First-principles data

When In4AlPAs4 (space group Imm2) (+1% uniaxial strain along [100]) is calculated with HSEsol, the cell volume per atom is 26.1 Å3/atom.

We ran r²SCAN+rVV10 on CoBi2O6 (space group P-31m, no. 162) (+2.4% [0001] uniaxial strain) and found that its cell volume per atom is 12.6 Å3/atom.